{"compound": "ordered YGa0.5Sc4.5N6", "space_group": "C2/m", "method": "PBE", "mean separation ⟨d⟩ between yttrium and its 6 closest neighbors [Å]": 2.342, "mean separation ⟨d⟩ between gallium and its 6 closest neighbors [Å]": 2.276}
{"compound": "YInO3", "space_group": "C2/m", "method": "PBE", "mean separation ⟨d⟩ between yttrium and its 6 closest neighbors [Å]": 2.314}
{"compound": "YSc2In3AlGaN8", "space_group": "Cm", "method": "LDA", "mean separation ⟨d⟩ between yttrium and its 6 closest neighbors [Å]": 2.285, "mean separation ⟨d⟩ between scandium and its 6 closest neighbors [Å]": 2.256}
{"compound": "YGaSc3InN6", "space_group": "Cm", "method": "PBEsol", "mean separation ⟨d⟩ between yttrium and its 6 closest neighbors [Å]": 2.318, "mean separation ⟨d⟩ between gallium and its 6 closest neighbors [Å]": 2.242}
{"compound": "YInSc3AlN6", "space_group": "Cm", "method": "PBEsol", "mean separation ⟨d⟩ between yttrium and its 6 closest neighbors [Å]": 2.346, "mean separation ⟨d⟩ between indium and its 6 closest neighbors [Å]": 2.316}
{"compound": "CaY2Te2Se2", "space_group": "P2/m", "method": "PBEsol", "mean separation ⟨d⟩ between yttrium and its 6 closest neighbors [Å]": 2.949}
{"compound": "YCl3", "space_group": "C2/m", "method": "PBE+D3(BJ)", "mean separation ⟨d⟩ between yttrium and its 6 closest neighbors [Å]": 2.643}
{"compound": "Y3ScHfZrO10", "space_group": "Cm", "method": "r2SCAN", "mean separation ⟨d⟩ between yttrium and its 6 closest neighbors [Å]": 2.263, "mean separation ⟨d⟩ between scandium and its 6 closest neighbors [Å]": 2.172}
{"compound": "Y2InCu3O6", "space_group": "C2/m", "method": "PBEsol", "mean separation ⟨d⟩ between yttrium and its 6 closest neighbors [Å]": 2.267, "mean separation ⟨d⟩ between indium and its 6 closest neighbors [Å]": 2.200}